First-principles data

[DFT-r2SCAN] tetragonal AlGaZnTa (I-4m2): absorption of a small sphere in water (400 to 700 nm) = 8.3 μm²/μm³, absorption of a small sphere in water (700 to 1350 nm) = 6.9 μm²/μm³
[DFT-r2SCAN] Ti4CoNiP2 (Pm): absorption of a small sphere in water (400 to 700 nm) = 12 μm²/μm³, absorption of a small sphere in water (700 to 1350 nm) = 5.4 μm²/μm³
[DFT-r2SCAN] YV6Sn6 (P6/mmm): absorption of a small sphere in water (400 to 700 nm) = 14 μm²/μm³, absorption of a small sphere in water (700 to 1350 nm) = 5.7 μm²/μm³
[DFT-r2SCAN] orthorhombic PtPd5Sc2 (Pbam): absorption of a small sphere in water (400 to 700 nm) = 8.0 μm²/μm³, absorption of a small sphere in water (700 to 1350 nm) = 5.6 μm²/μm³
[DFT-r2SCAN] cubic SnRuVTi (F-43m): absorption of a small sphere in water (400 to 700 nm) = 5.7 μm²/μm³, absorption of a small sphere in water (700 to 1350 nm) = 0.58 μm²/μm³
[DFT-r2SCAN] rhombohedral Pt3Pd5 (R-3m): absorption of a small sphere in water (400 to 700 nm) = 12 μm²/μm³, absorption of a small sphere in water (700 to 1350 nm) = 2.1 μm²/μm³
[DFT-r2SCAN] monoclinic Ni2Sc2Ge (C2/c): absorption of a small sphere in water (400 to 700 nm) = 16 μm²/μm³, absorption of a small sphere in water (700 to 1350 nm) = 5.7 μm²/μm³
[DFT-r2SCAN] tetragonal Pt4TaMg3 (P4/mmm): absorption of a small sphere in water (400 to 700 nm) = 19 μm²/μm³, absorption of a small sphere in water (700 to 1350 nm) = 3.6 μm²/μm³
[r2SCAN+rVV10] Ba2PdCuSb2 (P-6m2): absorption of a small sphere in water (400 to 700 nm) = 19 μm²/μm³, absorption of a small sphere in water (700 to 1350 nm) = 8.4 μm²/μm³
[DFT-r2SCAN] orthorhombic Al3Pd4Sr2 (Cmce): absorption of a small sphere in water (400 to 700 nm) = 26 μm²/μm³, absorption of a small sphere in water (700 to 1350 nm) = 5.5 μm²/μm³
[DFT-r2SCAN] SrMg5In7 (Imm2): absorption of a small sphere in water (400 to 700 nm) = 8.2 μm²/μm³, absorption of a small sphere in water (700 to 1350 nm) = 2.6 μm²/μm³
[DFT-r2SCAN] orthorhombic CuAsSe (Pnma): absorption of a small sphere in water (400 to 700 nm) = 11 μm²/μm³, absorption of a small sphere in water (700 to 1350 nm) = 4.3 μm²/μm³
[DFT-r2SCAN] Y3Au2Cd3 (P-62m): absorption of a small sphere in water (400 to 700 nm) = 26 μm²/μm³, absorption of a small sphere in water (700 to 1350 nm) = 5.1 μm²/μm³
[DFT-r2SCAN] tetragonal MnCrTa4 (P4/mmm): absorption of a small sphere in water (400 to 700 nm) = 8.9 μm²/μm³, absorption of a small sphere in water (700 to 1350 nm) = 4.4 μm²/μm³
[r2SCAN+rVV10] monoclinic Ta2AuSe6 (C2/m): absorption of a small sphere in water (400 to 700 nm) = 10 μm²/μm³, absorption of a small sphere in water (700 to 1350 nm) = 6.0 μm²/μm³
[DFT-r2SCAN] monoclinic Pd2Ni2Ti3P4 (Pm): absorption of a small sphere in water (400 to 700 nm) = 14 μm²/μm³, absorption of a small sphere in water (700 to 1350 nm) = 4.1 μm²/μm³
[DFT-r2SCAN] Cr2MnAl (Immm): absorption of a small sphere in water (400 to 700 nm) = 11 μm²/μm³, absorption of a small sphere in water (700 to 1350 nm) = 4.7 μm²/μm³
[DFT-r2SCAN] orthorhombic Sn4Mg4Sr3 (Immm): absorption of a small sphere in water (400 to 700 nm) = 8.6 μm²/μm³, absorption of a small sphere in water (700 to 1350 nm) = 1.4 μm²/μm³
[DFT-r2SCAN] Mg8Ag2In (C2/m): absorption of a small sphere in water (400 to 700 nm) = 8.2 μm²/μm³, absorption of a small sphere in water (700 to 1350 nm) = 2.0 μm²/μm³
[DFT-r2SCAN] Ca3AgIn (Cmcm): absorption of a small sphere in water (400 to 700 nm) = 43 μm²/μm³, absorption of a small sphere in water (700 to 1350 nm) = 5.3 μm²/μm³
[DFT-r2SCAN] rhombohedral Zn7Cu2Ca3 (R-3m): absorption of a small sphere in water (400 to 700 nm) = 30 μm²/μm³, absorption of a small sphere in water (700 to 1350 nm) = 2.8 μm²/μm³
[DFT-r2SCAN] Y5Si2As2 (Cmce): absorption of a small sphere in water (400 to 700 nm) = 14 μm²/μm³, absorption of a small sphere in water (700 to 1350 nm) = 6.7 μm²/μm³
[DFT-r2SCAN] monoclinic Mo4W2Nb2Ta (C2/m): absorption of a small sphere in water (400 to 700 nm) = 11 μm²/μm³, absorption of a small sphere in water (700 to 1350 nm) = 3.9 μm²/μm³
[DFT-r2SCAN] trigonal GaInZn2La2 (P3m1): absorption of a small sphere in water (400 to 700 nm) = 16 μm²/μm³, absorption of a small sphere in water (700 to 1350 nm) = 3.4 μm²/μm³